| Formula | Space group | Case | Functional | Result |
|---|---|---|---|---|
| ZrNiSi₂ | Pmn2₁, no. 31 | +1.5% isotropic strain within the (100) plane | WC | mean density of states in a window of roughly ±0.2 eV centred on E_F 0.294 states/eV per atom |
| MgZn2S2Se | P3m1 | - | DFT-PBE | reciprocal of the direction-averaged inverse hole effective mass 0.355 m_e; G_VRH 24.85 GPa; isotropic Young's modulus in the Voigt–Reuss–Hill (VRH) scheme 65.54 GPa; elastic stiffness c11 101.2 GPa; elastic stiffness c12 42.64 GPa |